DFT results

Task: estimate the rev-vdW-DF2 result for MoO2Cl2 adsorbed on bare Ru(0001) (coverage 0.99 per nm², reacted: split into MoO2Cl (on Ru) and Cl (on Ru), 1 Mo-Cl bond opened) (remark: the same calculation in r2SCAN+rVV10 missed its lab check; other products may be lower).
Answer: reactive adsorption energy relative to the gas-phase molecule (negative = exothermic) -3.66 eV

Task: estimate the optB88-vdW//rev-vdW-DF2 result for the reaction Pt(cyclo[CH2CH2CHCHCH2CHCHCH])* → Pt* + cyclo[CH2CH2CHCHCH2CHCHCH]* on Si-terminated PtSi(011) (axes b < a < c) (remark: the same calculation in rev-vdW-DF2 missed its lab check; a much lower path may exist; no saddle, and the path may rise further).
Answer: proposed-path barrier height above the adsorbed initial state 1.27 eV